DFT results

Compound & Symmetry & Method & Remark & Bulk over shear modulus & Longitudinal sound speed [km/s] & Transverse sound speed [km/s] & Mean sound speed [km/s] & Debye temperature [K] & Minimum lattice thermal conductivity [W/(m K)] \\
\hline
cubic Gd3Sb5O12 & I-43m & DFT (r2SCAN) & - & 1.52 & 4.42 & 2.62 & 2.90 & 342 & 0.84 \\
tetragonal YAl11 & I4_1/amd & DFT (r2SCAN) & metallic, and in good metals electrons carry most of the heat & 3.61 & 6.15 & 2.77 & 3.12 & 357 & 0.96 \\